Computed values

Calculations on the gas-phase dissociative ionization e⁻ + In(NMe2)3 → In(NMe2)2 + NMe2⁺ + 2 e⁻ with B2GP-PLYP-D3(BJ)//ωB97X-D3(BJ) (remark: not checked against measurements; a ground state's spin is unsure; the ion is taken intact, though it has a lower isomer) yield a 0 K thermochemical limit for the reaction of 11.15 eV.

Calculations on the gas-phase dissociative electron attachment e⁻ + GaHEt → GaH⁻ + C2H5 with B2GP-PLYP-D3(BJ)//ωB97X-D3(BJ) (remark: not checked against measurements) yield a 0 K thermochemical limit for the reaction of 1.22 eV.

Calculations on the dipolar dissociation (DD) channel e⁻ + RuHF$_{3}$ → F⁻ + [RuHF$_{2}$]⁺ + e⁻ (gas phase) with B2GP-PLYP-D3(BJ)//ωB97X-D3(BJ) (remark: not checked against measurements; a ground state's spin is unsure) yield a 0 K thermochemical limit for the reaction of 10.33 eV.

Calculations on the gas-phase ion-pair formation e⁻ + Hf(SH)4 → Hf(SH)3⁺ + SH⁻ + e⁻ with CCSD(T)//ωB97X-D3(BJ) (remark: not checked against measurements) yield a 0 K thermochemical limit for the reaction of 8.85 eV.

Calculations on the gas-phase dissociative ionization e⁻ + EtC≡CEt → CH3CH2CC⁺ (rearranged) + C2H5 + 2 e⁻ (parent molecule: 3-hexyne) with r2SCAN-D4//ωB97X-D3(BJ) yield a 0 K thermochemical limit for the reaction of 12.88 eV.

With PBE0-D3(BJ)//ωB97X-D3(BJ), we obtain for dissociative electron ionisation of an isolated CHCl$_{2}$I molecule giving neutral CHCl$_{2}$, I⁺ and 2 outgoing electrons a 0 K thermochemical limit for the reaction of 12.16 eV.

With r2SCAN-D4//ωB97X-D3(BJ), we obtain for the gas-phase dissociative ionization e⁻ + Ru(EtCp)Et(CO) → RuEt(CO) + EtCp⁺ + 2 e⁻ (remark: not checked against measurements; a ground state's spin is unsure) a 0 K thermochemical limit for the reaction of 11.72 eV.

With PBE0-D3(BJ)//ωB97X-D3(BJ), we obtain for the gas-phase ion-pair formation e⁻ + tBuCOOH → CH3C(CH2)(CH3)C(O)OH⁺ (rearranged) + H⁻ + e⁻ (parent molecule: pivalic acid) (remark: not checked against measurements) a 0 K thermochemical limit for the reaction of 10.24 eV.

With r2SCAN-D4//ωB97X-D3(BJ), we obtain for the gas-phase ion-pair formation e⁻ + n-C4H10 → nPr⁺ (rearranged) + CH3⁻ + e⁻ (parent molecule: butane) (remark: not checked against measurements) a 0 K thermochemical limit for the reaction of 10.76 eV.

With r2SCAN-D4//ωB97X-D3(BJ), we obtain for the gas-phase dissociative ionization e⁻ + MoCpH → MoH⁺ + Cp + 2 e⁻ (remark: not checked against measurements; a ground state's spin is unsure) a 0 K thermochemical limit for the reaction of 10.69 eV.

Calculations on the gas-phase dissociative ionization e⁻ + GeMe3(NHtBu) → GeMe2(NHtBu) + CH3⁺ + 2 e⁻ with B2GP-PLYP-D3(BJ)//ωB97X-D3(BJ) (remark: not checked against measurements) yield a 0 K thermochemical limit for the reaction of 13.03 eV.

With PBE0-D3(BJ)//ωB97X-D3(BJ), we obtain for the gas-phase dissociative ionization e⁻ + PCl2(NEt2) → PCl(NEt2)⁺ + Cl + 2 e⁻ (remark: not checked against measurements) a 0 K thermochemical limit for the reaction of 9.98 eV.

With r2SCAN-D4//ωB97X-D3(BJ), we obtain for the Al(OH)$_{2}$ + H⁻ channel of DEA to gaseous AlH(OH)$_{2}$ (remark: not checked against measurements) a 0 K thermochemical limit for the reaction of 2.78 eV.

With ωB97M-V//ωB97X-D3(BJ), we obtain for dissociative electron ionisation of an isolated PF$_{2}$Br molecule giving neutral PF$_{2}$, Br⁺ and 2 outgoing electrons (remark: not checked against measurements) a 0 K thermochemical limit for the reaction of 14.66 eV.

Calculations on the gas-phase dissociative ionization e⁻ + Hf(MeCp)2(OMe) → Hf(MeCp)2 + OCH3⁺ (rearranged) + 2 e⁻ with ωB97M-V//ωB97X-D3(BJ) (remark: not checked against measurements; a ground state's spin is unsure) yield a 0 K thermochemical limit for the reaction of 12.30 eV.

With r2SCAN-D4//ωB97X-D3(BJ), we obtain for the gas-phase dissociative electron attachment e⁻ + WO(OH) → WO + OH⁻ (remark: not checked against measurements; a ground state's spin is unsure) a 0 K thermochemical limit for the reaction of 3.63 eV.

With r2SCAN-D4//ωB97X-D3(BJ), we obtain for the gas-phase dissociative electron attachment e⁻ + ZrCl3(OtBu) → ZrCl2(OtBu)⁻ + Cl (remark: not checked against measurements) a 0 K thermochemical limit for the reaction of 4.32 eV.

Calculations on the gas-phase ion-pair formation e⁻ + Ir(acac)(chd) → Ir(chd)⁺ + acac⁻ + e⁻ (acac: acetylacetonato, chd: 1,3-cyclohexadiene) with ωB97M-V//ωB97X-D3(BJ) (remark: not checked against measurements) yield a 0 K thermochemical limit for the reaction of 8.49 eV.

Calculations on the gas-phase dissociative ionization e⁻ + Ru(C6H6)(C4H6) → Ru(C6H6) + 1,3-C4H6⁺ + 2 e⁻ (ligand: butadiene) with PBE0-D3(BJ)//ωB97X-D3(BJ) (remark: not checked against measurements) yield a 0 K thermochemical limit for the reaction of 12.16 eV.

Calculations on the gas-phase dissociative electron attachment e⁻ + InCl(NH2) → In(NH2) + Cl⁻ with PBE0-D3(BJ)//ωB97X-D3(BJ) (remark: not checked against measurements) yield a 0 K thermochemical limit for the reaction of -1.18 eV.

With ωB97M-V//ωB97X-D3(BJ), we obtain for the dipolar dissociation (DD) channel e⁻ + CrOF$_{2}$ → O⁻ + [CrF$_{2}$]⁺ + e⁻ (gas phase) (remark: not checked against measurements; unsure, as CCSD(T) disagrees) a 0 K thermochemical limit for the reaction of 12.85 eV.

With PBE0-D3(BJ)//ωB97X-D3(BJ), we obtain for the gas-phase ion-pair formation e⁻ + GeH3(SMe) → GeH3⁺ + SMe⁻ + e⁻ (remark: not checked against measurements) a 0 K thermochemical limit for the reaction of 9.41 eV.

Calculations on the capture of a free electron by vapor-phase La(NH$_{2}$)$_{2}$ with dissociation to La(NH$_{2}$)⁻ + NH$_{2}$ with r2SCAN-D4//ωB97X-D3(BJ) (remark: not checked against measurements) yield a 0 K thermochemical limit for the reaction of 3.20 eV.

With B2GP-PLYP-D3(BJ)//ωB97X-D3(BJ), we obtain for the AlI + Cl⁻ channel of DEA to gaseous AlClI (remark: not checked against measurements) a 0 K thermochemical limit for the reaction of -0.45 eV.

Calculations on the gas-phase dissociative ionization e⁻ + TiCp(NMe2) → Ti(NMe2) + Cp⁺ + 2 e⁻ with PBE0-D3(BJ)//ωB97X-D3(BJ) (remark: not checked against measurements; a ground state's spin is unsure) yield a 0 K thermochemical limit for the reaction of 12.50 eV.

With CCSD(T)//ωB97X-D3(BJ), we obtain for VCl⁻ formation by electron attachment to gas-phase VCl$_{2}$ with loss of a neutral chlorine atom (remark: not checked against measurements) a 0 K thermochemical limit for the reaction of 3.69 eV.

Calculations on MoH$_{2}$⁻ formation by electron attachment to gas-phase MoH$_{2}$F with loss of a neutral fluorine atom with ωB97M-V//ωB97X-D3(BJ) (remark: not checked against measurements) yield a 0 K thermochemical limit for the reaction of 4.22 eV.

Calculations on GaHBr⁻ formation by electron attachment to gas-phase GaHBr$_{2}$ with loss of a neutral bromine atom with B2GP-PLYP-D3(BJ)//ωB97X-D3(BJ) (remark: not checked against measurements) yield a 0 K thermochemical limit for the reaction of 1.74 eV.

With r2SCAN-D4//ωB97X-D3(BJ), we obtain for the gas-phase ion-pair formation e⁻ + Al(EtCp)Me2 → AlMe2⁺ + EtCp⁻ + e⁻ (remark: not checked against measurements) a 0 K thermochemical limit for the reaction of 7.85 eV.

With r2SCAN-D4//ωB97X-D3(BJ), we obtain for the gas-phase dissociative ionization e⁻ + Rh(OMe)3 → Rh(OMe)2⁺ (rearranged) + OCH3 + 2 e⁻ (remark: not checked against measurements) a 0 K thermochemical limit for the reaction of 9.48 eV.

With PBE0-D3(BJ)//ωB97X-D3(BJ), we obtain for the gas-phase dissociative electron attachment e⁻ + CH2=CMeCOOMe → CH3C(CH2)C(O)OCH2 + H⁻ (parent molecule: methyl methacrylate) (remark: not checked against measurements; a structure keeps a stray imaginary mode) a 0 K thermochemical limit for the reaction of 3.43 eV.

With B2GP-PLYP-D3(BJ)//ωB97X-D3(BJ), we obtain for the gas-phase dissociative electron attachment e⁻ + Ni(CO)2(SMe2) → Ni(CO)2⁻ + Me2S (remark: not checked against measurements; the double hybrid and the other functionals disagree; spin-contaminated) a 0 K thermochemical limit for the reaction of 2.78 eV.